DFT results

rev-vdW-DF2//r²SCAN+rVV10 run on α-AlF3(01-12) at its fivefold site, reaction Al* + F* + Al(CH3)3(g) → Al(CH3)* + AlF(CH3)2(g) at a top Al atom (originally bonded to 5 F), 1.92 nm² cell (remark: not checked against measurements; a state may be metastable) finished: ΔE_uptake of the ligand = 0.63 eV
RPBE//r²SCAN+rVV10 run on F-covered amorphous HfO2 (6.7 F atoms/nm²), reaction HfI2* + F* + HI(g) → HfI3* + HF(g) at a top Hf atom (originally bonded to 5 F and 1 O), surface unit cell of 1.19 nm² (remark: not checked against measurements; a state may be metastable; one patch of a glass that a learned potential made; the surface is metastable, as it has a lower form) finished: ΔE_uptake of the ligand = 0.64 eV
ωB97M-V//r²SCAN+rVV10 run on fluorinated α-Al2O3(0001), with 10.2 F per nm², reaction AlI* + F* + HI(g) → AlI2* + HF(g) at a top Al atom (originally bonded to 3 F and 3 O), in a rebuilt form of the surface, 1.37 nm² cell (remark: not checked against measurements; a state may be metastable; the starting site has a lower form; the surface has many rebuilt forms, and lower ones may exist) finished: ΔE_uptake of the ligand = 0.35 eV